Simulation summary

We ran r2SCAN+rVV10 on CsTaSe3 (P63mc) and found that its mean atoms-in-molecules (AIM) basin volume for Cs is 36.0 Å³, its mean atoms-in-molecules (AIM) basin volume for Ta is 13.3 Å³ and its mean atoms-in-molecules (AIM) basin volume for Se is 33.8 Å³. We ran r2SCAN+rVV10 on rubidium thallium silver bromide (RbTl2AgBr4) (Cmcm) and found that its mean atoms-in-molecules (AIM) basin volume for Rb is 29.8 Å³, its mean atoms-in-molecules (AIM) basin volume for Tl is 31.9 Å³, its mean atoms-in-molecules (AIM) basin volume for Ag is 23.8 Å³ and its mean atoms-in-molecules (AIM) basin volume for Br is 40.2 Å³.